DFT results

At the ωB97X-D3(BJ) level, gaseous CF3SO3H⁺ (doublet, cation of: trifluoromethanesulfonic acid) shows a bond distance d(C–F) of 1.276 Å, a r(C-S) of 2.316 Å, a length of the shortest S-O bond of 1.411 Å, a largest bond distance r(S–O) of 1.545 Å and a bond distance d(O–H) of 0.979 Å.
At the ωB97X-D3(BJ) level, gaseous (COF)2⁻ (doublet, anion of: oxalyl fluoride) shows a bond distance d(C–F) of 1.399 Å, a bond distance d(C–O) of 1.225 Å and a C-C internuclear distance of 1.420 Å.
At the ωB97X-D3(BJ) level, gaseous CF2=C=CF2 (name: tetrafluoroallene) shows a bond distance d(C–F) of 1.318 Å and a C–C bond distance of 1.294 Å.
At the ωB97X-D3(BJ) level, gaseous 1,4-C6H4F2 (name: 1,4-difluorobenzene) shows a bond distance d(C–F) of 1.349 Å, a length of the shortest C-C bond of 1.383 Å, a C-C bond length (max.) of 1.389 Å and a bond distance d(C–H) of 1.083 Å.